Within r²SCAN, Sc4BN5 [Cmcm, no. 63] is found to have a total magnetic moment per atom of 0.00 Bohr magnetons per atom. Within r²SCAN, gamma-TiCu is found to have a total magnetic moment per atom of 0.00 Bohr magnetons per atom. CaLaMo2O7 [C2/c] was studied in r2SCAN+U, where its bulk modulus equals 168 GPa. Ho2Cr2O7 [I41/a] was studied in r2SCAN+U, where its calculated density equals 7.46 g/cm3 and its decomposition energy (negative if stable) equals 38 meV per atom. Within r2SCAN+rVV10, Mg3Co2Zn [Fd-3m, no. 227] is found to have a mean atomic volume of 16.3 Å3/atom. Fr2RaSrBi2 [Pmc2_1, no. 26] was studied in r2SCAN+rVV10, where its bulk modulus equals 18 GPa. Mo2Te3 [C2/c, no. 15] was studied in r2SCAN+rVV10, where its calculated density equals 7.17 g/cm3, its decomposition energy (negative if stable) equals 43 meV per atom, its cohesive energy equals 4.16 eV/atom and its DOS at EF equals 0.37 per eV per atom. PtGaAl [F-43m] was studied in PBEsol, where its elastic shear modulus equals 32 GPa and its elastic modulus equals 89 GPa. P2O5 [Fdd2, no. 43] was studied in diffusion Monte Carlo on cohesion (with LDA's fixed nodes, against r2SCAN+rVV10), where its cohesive energy correction ΔE_coh from diffusion quantum Monte Carlo equals -0.11 eV/atom. Within r2SCAN+rVV10, KMn4As3 [P4/mmm, no. 123] is found to have a total magnetic moment per atom of 0.00 Bohr magnetons per atom. Within r2SCAN+U+rVV10, Pb9Ti5O28 [P-1, no. 2] is found to have a bulk modulus of 162 GPa. Within r2SCAN+U, the (02-21) surface of Ni3MnFeGaO8 [R3m, no. 160] is found to have a surface energy σ of 1.64 J/m2. Within r2SCAN+rVV10, MgPdBi2 [Pm, no. 6] is found to have a total magnetic moment per atom of 0.00 Bohr magnetons per atom. FeGa2Ti6O6 [C2/m] was studied in r²SCAN, where its total magnetic moment per atom equals 0.00 Bohr magnetons per atom. Within r²SCAN, MgTcO3 [R3c, no. 161] is found to have a total magnetic moment per atom of 0.00 Bohr magnetons per atom. Within SCAN, K2NaZrSeBrF4 [I4mm, no. 107] is found to have a mean atomic volume of 21.7 Å3/atom. TlCo2S2 [I4/mmm, no. 139] (ISPIN = 1) was studied in r²SCAN, where its computed Eg equals 0.00 eV. anti-K2NiF4-type Ca4P2O was studied in r²SCAN, where its electronic dielectric permittivity εel (r2SCAN meta-GGA) equals 6.49. Mg5Te4S [I-4, no. 82] was studied in r2SCAN+rVV10, where its computed Eg equals 3.03 eV. Within r²SCAN, SrTeF6 [Fdd2, no. 43] is found to have a computed smallest valence-to-conduction band separation at the same k-point of 6.20 eV. TiGe3 [I4/mmm] was studied in r²SCAN, where its calculated density equals 6.01 g/cm3, its decomposition energy (negative if stable) equals 208 meV per atom, its cohesive energy equals 4.20 eV/atom and its DOS at EF equals 0.52 per eV per atom. Within r²SCAN, Li2CaCrC2H2 [Cmcm, no. 63] is found to have a calculated density of 2.36 g/cm3, a cohesive energy of 3.67 eV/atom and a DOS at EF of 0.255 per eV per atom. Within r²SCAN, BiNbO4 [Cc, no. 9] is found to have a calculated density of 5.10 g/cm3, a decomposition energy (negative if stable) of 119 meV per atom and a cohesive energy of 5.53 eV/atom. When BiNbO4 (phase not stated) is measured, the density is 7.297 g/cm³ (from XRD lattice parameters). Within r²SCAN, Mn2RuAl2Ge [P4/mmm, no. 123] is found to have a formation enthalpy of -0.38 eV/atom.